amorphous phase of In-Ga-Zn-O with 3:1:2 cation stoichiometry, Ga atom (bonded to 4 O at 1.80 to 1.88 Å), melt-quench model no. 3, without defects by LAK on r2SCAN geometries (remark: such values missed their lab check; a learned potential made the glass) → ⁷¹Ga quadrupole coupling constant (C_Q) 10.6 MHz
amorphous InGaZnO4, Ga atom (bonded to 4 O; 3.74 Å from the defect) at an O vacancy (charge 0; the missing O was bonded to 1 Ga and 3 Zn; nearest metals Ga at 1.5 Å, Zn at 1.5 Å, Zn at 2.6 Å, Zn at 2.7 Å and Ga at 3.6 Å) by HSE06 on r2SCAN geometries (remark: such values missed their lab check; a learned potential made the glass) → ⁷¹Ga quadrupole coupling constant (C_Q) 15.7 MHz
amorphous In-Ga-Zn oxide (In:Ga:Zn = 1:1:4), Ga atom (bonded to 4 O; 3.81 Å from the defect) at an O vacancy (charge 0; the missing O was bonded to 1 In, 1 Ga and 2 Zn; nearest metals Ga at 1.6 Å, Zn at 1.7 Å, In at 2.4 Å, Zn at 2.6 Å and Zn at 3.3 Å) by LAK on r2SCAN geometries (remark: such values missed their lab check; a learned potential made the glass) → ⁷¹Ga quadrupole coupling constant (C_Q) 9.7 MHz
non-crystalline In-Ga oxide of metal composition In:Ga = 1:1, Ga atom (bonded to 4 O; 3.10 Å from the defect) at an O vacancy holding one H (charge +1; as H on metal; the missing O was bonded to 2 In and 1 Ga; nearest metals Ga at 1.7 Å, In at 2.1 Å, In at 2.8 Å, Ga at 3.1 Å and Ga at 3.2 Å) by LAK on r2SCAN geometries (remark: such values missed their lab check; a learned potential made the glass) → ⁷¹Ga quadrupole coupling constant (C_Q) 16.2 MHz
amorphous phase of In-Ga-Zn-O with 1:3:6 cation stoichiometry, Ga atom (bonded to 5 O; 3.13 Å from the defect) at interstitial H (charge +1; as a hydroxyl; nearest metals Zn at 2.5 Å, Zn at 2.5 Å, Zn at 2.5 Å, In at 2.6 Å and Zn at 3.1 Å) by LAK on r2SCAN geometries (remark: such values missed their lab check; a learned potential made the glass) → ⁷¹Ga quadrupole coupling constant (C_Q) -20.0 MHz
non-crystalline In-Ga oxide of metal composition In:Ga = 1:5, Ga atom (bonded to 4 O; 2.43 Å from the defect) at an O vacancy holding two H (charge +2; as one H on metal and a hydroxyl; the missing O was bonded to 1 In and 3 Ga; nearest metals Ga at 1.9 Å, Ga at 2.2 Å, Ga at 2.3 Å, In at 2.5 Å and Ga at 3.6 Å) by DFT-r2SCAN (remark: such values missed their lab check; a learned potential made the glass) → ⁷¹Ga quadrupole coupling constant (C_Q) -20.4 MHz, electric-field-gradient (EFG) asymmetry η 0.78
amorphous Ga2O3, Ga atom (bonded to 5 O; 2.64 Å from the defect) at an O vacancy holding two H (charge +2; as one H on metal and a hydroxyl; the missing O was bonded to 4 Ga; nearest metals Ga at 1.8 Å, Ga at 2.1 Å, Ga at 2.2 Å, Ga at 2.4 Å and Ga at 3.3 Å) by HSE06 on r2SCAN geometries (remark: such values missed their lab check; a learned potential made the glass) → ⁷¹Ga quadrupole coupling constant (C_Q) -15.7 MHz
amorphous Ga-Zn oxide (Ga:Zn = 5:1), Ga atom (with a share of the trapped electrons; neighbours O at 1.90, 1.92 and 1.93 Å; nearest metal Ga at 2.45 Å; 1.87 Å from the defect) at an O vacancy (charge 0; the missing O was bonded to 3 Ga; nearest metals Ga at 1.5 Å, Ga at 1.9 Å, Ga at 2.5 Å, Ga at 3.1 Å and Ga at 3.5 Å) by HSE06 on r2SCAN geometries (remark: such values missed their lab check; a learned potential made the glass) → ⁷¹Ga quadrupole coupling constant (C_Q) -28.9 MHz, electric-field-gradient (EFG) asymmetry η 0.79